Computed values

At the r²SCAN level, La3GaSi3 (No. 44) shows a La 5d orbital occupancy per atom of 2.2, a centre of gravity of the occupied La 5d states with respect to the Fermi energy of -1.94 eV, a La 4f orbital occupancy per atom of 0.1, a centre of gravity of the occupied La 4f states with respect to the Fermi energy of -1.66 eV, a Ga 4s orbital occupancy per atom of 1.0 and a centre of gravity of the occupied Ga 4s states with respect to the Fermi energy of -7.24 eV.
At the r²SCAN+U level, KTlMnF6 (No. 163) shows a mh (∥ ab) of 30 mₑ.
At the r²SCAN level, NbIr (Pmma) shows a reflectivity (450 nm) of 57 %, a reflectivity (550 nm) of 55 %, a reflectivity (633 nm) of 55 % and a reflectivity (650 nm) of 54 %.
According to r²SCAN, Ba6Au3Sn (P21/m) has an average net Bader charge per Ba atom of 1.11 e, an average net Bader charge per Au atom of -1.56 e and an average net Bader charge per Sn atom of -2.00 e.
According to r²SCAN, PdZnIn (I4/mmm) has a mean Pd Bader volume of 18.3 Å3, a mean Zn Bader volume of 12.5 Å3 and a mean In Bader volume of 21.8 Å3.
According to r²SCAN+U, NaFe2Mo3O12 (No. 2) has a Fe 3d orbital occupancy per atom of 5.8, a Fe 3d-band center vs. VBM (occupied states) of -5.47 eV, a Mo 4d orbital occupancy per atom of 3.4, a Mo 4d-band center vs. VBM (occupied states) of -5.78 eV, an O 2p orbital occupancy per atom of 4.8 and an O 2p-band center vs. VBM (occupied states) of -4.25 eV.
At the r²SCAN level, Y4Rh (Pm) shows a Drude plasma frequency of 1.25 eV, an rms electron group velocity at EF of 1.39 ×10⁵ m/s, a bulk resistivity × electron mean free path of 47.9 ×10⁻¹⁶ Ω m², a minimum unscreened plasma frequency of 1.13 eV, a plasma frequency along the direction where it is highest of 1.44 eV and a resistivity scaling figure of merit ρλ for the best axis of 36.8 ×10⁻¹⁶ Ω m².
At the r²SCAN level, Ra2HfSnO6 (No. 225) shows a ΔHf of -2.99 eV/atom.